DFT results

compound & system & functional & remark & energy of segregation from the sixth to the first (top) atomic layer at a site carrying an adatom, negative when favourable [eV] \\
\hline
clean Ge(111)-2×2 with adatoms & neutral Se atom on Ge's site, 1.66 nm² cell & RPBE//r2SCAN+rVV10 & r2SCAN+rVV10 missed its lab check; includes a rearrangement of the surface & -1.58 \\